InGaZnO4 (amorphous, quench rate = 3 K/ps), In atom (with a share of the trapped electrons; neighbours O at 2.10, 2.21, 2.22 and 2.24 Å; nearest metal In at 2.80 Å; 4.08 Å from the defect) at interstitial H (charge -1; as a hydroxyl; nearest metals Ga at 2.4 Å, Ga at 2.5 Å, Zn at 2.5 Å, Ga at 2.6 Å and In at 2.7 Å) / LAK ΔSCF on r²SCAN geometries (remark: not checked against measurements; a learned potential made the glass; metals trap two of the electrons, and in HSE06 such forms are almost never as stable as charge +1; includes a lasting rearrangement of the glass; without the cell's charged background, about 0.2 eV higher per unit of positive charge) / core-level In 3d binding-energy shift (relative to its element's mean in the defect-free film): -0.16 eV